Computed values

Task: estimate the DFT-r2SCAN result for Ta$_5$W$_5$N$_{12}$ [P321, #150].
Answer: DOS within ~0.4 eV of E$_F$ 0.344 states/eV per atom

Q: What does DFT (LDA) give for AuCu3Sn4 [C2] (+1% biaxial strain in the (001) plane, other dimensions held)?
A: The DOS within ~0.4 eV of E$_F$ is 0.324 states/eV per atom, the ΔE vs. the undeformed cell is 2.656 meV atom⁻¹ and the mean in-plane normal stress in the tension-positive convention is 2.170 GPa.

Q: What does DFT-PBEsol give for CrZrCN [Cm]?
A: The DOS within ~0.4 eV of E$_F$ is 0.282 states/eV per atom and the max. atomic spin moment m$_s$ is 1.990 μB.

Task: estimate the rev-vdW-DF2 result for LiNbO2 [P3m1] (at 2 GPa).
Answer: DOS within ~0.4 eV of E$_F$ 0.266 states/eV per atom

Task: estimate the GFN1-xTB (tight binding) result for Si$_3$C$_2$Ge [P3m1, #156] (at 2 GPa) (remark: doubtful: the average over energy may be far from the value at the Fermi level itself, and can even change the other way).
Answer: DOS within ~0.4 eV of E$_F$ 0.289 states/eV per atom

Q: What does r2SCAN+D3(BJ) give for covellite CuS [P6$_3$/mmc, #194]?
A: The DOS within ~0.4 eV of E$_F$ is 0.309 states/eV per atom.

Q: What does DFT-PBEsol give for TaWMo$_2$N$_4$ [P3m1, #156] (ε_[0001] = +1%, uniaxial)?
A: The DOS within ~0.4 eV of E$_F$ is 0.416 states/eV per atom, the ΔE vs. the undeformed cell is 2.246 meV atom⁻¹ and the stress along the uniaxial loading direction (positive for tension) is 7.284 GPa.

Task: estimate the DFT-PBEsol result for AlNb2Mo3Co7 [R3m].
Answer: DOS within ~0.4 eV of E$_F$ 1.192 states/eV per atom and near-E$_F$ spin polarization -1.35 %

Task: estimate the DFT-PBE result for NiCo$_2$S$_4$ [Fd$\bar{3}$m, #227] (+0.75% (001) biaxial strain).
Answer: DOS within ~0.4 eV of E$_F$ 0.549 states/eV per atom

Q: What does DFT-PBEsol give for In$_2$Al$_4$N$_5$P [P3m1, #156] (+1% (0001) biaxial strain)?
A: The DOS within ~0.4 eV of E$_F$ is 0.041 states/eV per atom, the ΔE vs. the undeformed cell is 2.091 meV atom⁻¹ and the mean in-plane normal stress in the tension-positive convention is 2.542 GPa.

Task: estimate the PW91 result for Fe3CoPt3Ni5 [Pmm2] (+1% biaxial strain in the (001) plane).
Answer: DOS within ~0.4 eV of E$_F$ 0.862 states/eV per atom, near-E$_F$ spin polarization -49.85 % and max. atomic spin moment m$_s$ 2.973 μB

Task: estimate the DFT-PBEsol result for NaW2O4 [Fd-3m] (at 3 GPa).
Answer: DOS within ~0.4 eV of E$_F$ 0.645 states/eV per atom

Task: estimate the DFT-PBE result for Ti$_3$O [P312, #149] (+2% (0001) biaxial strain).
Answer: DOS within ~0.4 eV of E$_F$ 0.665 states/eV per atom

Q: What does DFT-r2SCAN give for Ti3NbO8 [Immm] (on the lattice of Ti3VO8) (remark: doubtful)?
A: The DOS within ~0.4 eV of E$_F$ is 0.340 states/eV per atom.

Q: What does DFT (LDA) give for HfZr6TiN8 [P2/m]?
A: The DOS within ~0.4 eV of E$_F$ is 0.341 states/eV per atom.

Q: What does DFT-PBEsol give for Sr$_3$Pt$_2$S$_7$ [C2/m, #12] (at 1 GPa) (remark: doubtful)?
A: The DOS within ~0.4 eV of E$_F$ is 0.476 states/eV per atom.

Task: estimate the DFT-PBE result for Ti$_2$AlO$_4$ [Fd$\bar{3}$m, #227] (at 12 GPa).
Answer: DOS within ~0.4 eV of E$_F$ 0.460 states/eV per atom

Task: estimate the vdW-DF-C09 result for AlP$_2$N$_3$ [C2/m, #12] (-0.5% (001) biaxial strain) (remark: doubtful).
Answer: DOS within ~0.4 eV of E$_F$ 0.169 states/eV per atom

Task: estimate the DFT-PBEsol result for RhCu$_5$Al$_6$ [Pmmm, #47] (remark: doubtful).
Answer: DOS within ~0.4 eV of E$_F$ 0.232 states/eV per atom

Task: estimate the DFT-PBEsol result for Fe$_6$Co$_5$Ni [Cmmm, #65] (+1% (001) biaxial strain).
Answer: DOS within ~0.4 eV of E$_F$ 0.947 states/eV per atom, near-E$_F$ spin polarization -65.97 %, max. atomic spin moment m$_s$ 2.716 μB, ΔE vs. the undeformed cell 1.216 meV atom⁻¹ and mean in-plane normal stress in the tension-positive convention 1.760 GPa

Task: estimate the DFT-PBEsol result for La$_3$FeAl$_2$O$_9$ [P4/mmm, #123] (-3.6% (001) biaxial strain).
Answer: DOS within ~0.4 eV of E$_F$ 0.146 states/eV per atom, near-E$_F$ spin polarization -37.42 %, max. atomic spin moment m$_s$ 1.884 μB, ΔE vs. the undeformed cell 40.71 meV atom⁻¹ and mean in-plane normal stress in the tension-positive convention -17.88 GPa

Q: What does DFT-r2SCAN give for NbMo$_3$Te$_8$ [P$\bar{6}$m2, #187]?
A: The DOS within ~0.4 eV of E$_F$ is 0.265 states/eV per atom.

Q: What does DFT-PBE give for NiIn$_4$ [Ccce, #68]?
A: The DOS within ~0.4 eV of E$_F$ is 0.497 states/eV per atom.

Task: estimate the DFT-r2SCAN result for Nb3ReS4Se4 [P3m1, #156].
Answer: DOS within ~0.4 eV of E$_F$ 0.644 states/eV per atom

Task: estimate the DFT-r2SCAN result for TiV3O8 [Immm].
Answer: DOS within ~0.4 eV of E$_F$ 0.443 states/eV per atom, near-E$_F$ spin polarization 99.79 % and max. atomic spin moment m$_s$ 0.879 μB

Q: What does DFT (LDA) give for Pt$_3$Al$_7$ [Im$\bar{3}$m, #229] (-2% (110) biaxial strain)?
A: The DOS within ~0.4 eV of E$_F$ is 0.253 states/eV per atom and the mean in-plane normal stress in the tension-positive convention is -4.501 GPa.

Task: estimate the r2SCAN+D3(BJ) result for As$_4$SeS [Pc, #7].
Answer: DOS within ~0.4 eV of E$_F$ 0.295 states/eV per atom

Task: estimate the TPSS result for Pb$_3$HfNb$_2$O$_9$ [Cmmm, #65] (under biaxial strain of +2% in the (100) plane, other dimensions fixed).
Answer: DOS within ~0.4 eV of E$_F$ 0.312 states/eV per atom

Q: What does r2SCAN+SOC give for Ba$_{10}$InAl$_{10}$Bi [Pmm2, #25]?
A: The DOS within ~0.4 eV of E$_F$ is 0.453 states/eV per atom.

Q: What does DFT-r2SCAN give for Ba$_3$SrZr$_2$Nb$_2$O$_{12}$ [I4mm, #107]?
A: The DOS within ~0.4 eV of E$_F$ is 0.200 states/eV per atom.

Q: What does DFT-PBE give for simple cubic Sb (remark: doubtful)?
A: The DOS within ~0.4 eV of E$_F$ is 0.493 states/eV per atom.

Task: estimate the WC result for TaNbC [Cm, #8].
Answer: DOS within ~0.4 eV of E$_F$ 0.385 states/eV per atom